{"formula": "reaction Ni(dmap)2(g) + 2/3 Si3H8(g) → NiSi2(s) + 2 CH3N(CH3)CH2C(CH3)O(g) + 11/3 H2(g)", "case": "dmap: 1-dimethylamino-2-propoxide", "xc": "r²SCAN+rVV10//rev-vdW-DF2", "remark": "this method missed its lab check, putting depositions too far uphill", "electronic reaction energy ΔE_r [eV]": -0.16, "reaction free energy at 200 °C with each gas at 1 bar [eV]": -3.37, "reaction free energy at 300 °C with each gas at 1 bar [eV]": -3.95, "reaction free energy at 400 °C with each gas at 1 bar [eV]": -4.53}
{"formula": "amorphous SiO2 with 4.1 OH per nm²", "case": "reaction Ru(chd)(CO)3 → Ru(chd)(CO)2* + CO (Ru(chd)(CO)3 = tricarbonyl(1,3-cyclohexadiene)ruthenium) at a full inhibitor layer of bis(dimethylamino)dimethylsilane (bound by SiMe2(NMe2)2 + H* → SiC4H12N* + C2H7N; 2.1 per nm²), less one molecule per cell,, 1.45 nm² cell, gas at 10 Pa", "xc": "transition-state theory on HSE06-D3(BJ)//r²SCAN+rVV10", "remark": "not checked against measurements; one patch of a glass that a learned potential made; the reference layer relaxed to a lower form; the slab has a lower form; with estimated vibrations", "Arrhenius activation energy E_a with the adsorbed state as initial state, T = 250 °C [eV]": 1.58, "common logarithm of the forward reaction rate coefficient (per second, from the adsorbed state) at 250 °C": -0.7, "decadic logarithm of the reverse reaction rate constant, k in s⁻¹, at 250 °C": 10.9, "Arrhenius activation energy for desorption of the gaseous product at 250 °C [eV]": 0.24, "log10 of the rate coefficient for desorption of the gaseous product in s⁻¹ at 250 °C": 11.1, "log10 of the reaction probability per impingement at T = 250 °C": -12.8}
{"formula": "O adatom on W(110)", "case": "1.8 O atoms/nm², most stable site", "xc": "RPBE on rescaled rev-vdW-DF2 geometries", "remark": "the same calculation in rev-vdW-DF2 missed its lab check on pure metals", "ΔE_O = E(O*) − E(*) − [E(H2O, gas) − E(H2, gas)] [eV]": -1.53}
{"formula": "cubic Li1 Mg1 Pd1 Sn1", "sg": "F-43m", "case": "r2SCAN structure", "xc": "DFT-r2SCAN", "mean Fermi velocity v_F [×10⁵ m/s]": 10.5}
{"formula": "the reaction CHCHO* + O* → CHCO* + OH* on Mo(111)", "xc": "optB88-vdW//rev-vdW-DF2", "remark": "not checked against measurements", "reaction energy with each species adsorbed separately [eV]": 0.32}
{"formula": "gas-phase reaction HfI4 + SiH(OSiH3)3 → Hf(Si(OSiH3)3)I3 + HI", "case": "second reactant: a molecular model of a hydride; surface modeled: silica", "xc": "r²SCAN-D4//ωB97X-D3(BJ)", "remark": "not checked against measurements; the saddle lies below the separated products; another of the model's groups binds in the highest saddle, which may lie too low", "ΔH‡(298 K) relative to separated reactants on the singlet surface [kJ/mol]": 187.6}
{"formula": "bulk LiF", "sg": "Fm-3m", "case": "etch reaction LiF(s) + H2(g) → LiH(g) + HF(g)", "xc": "ωB97M-V//r²SCAN+rVV10", "remark": "only r2SCAN+rVV10 has a lab check's verdict", "overall reaction energy per atom removed [eV]": 4.95}
{"formula": "amorphous In-Ga-Zn oxide (In:Ga:Zn = 5:1:3)", "case": "O atom (bonded to 2 In and 1 Ga; 2.85 Å from the defect) at an O vacancy (charge +2; the missing O was bonded to 2 In and 1 Zn; nearest metals Zn at 2.2 Å, In at 2.3 Å, In at 2.7 Å, Zn at 3.2 Å and In at 3.3 Å)", "xc": "HSE06 on r²SCAN geometries", "remark": "such values missed their lab check; a learned potential made the glass", "C_Q (e²qQ/h) of ¹⁷O [MHz]": 5.23}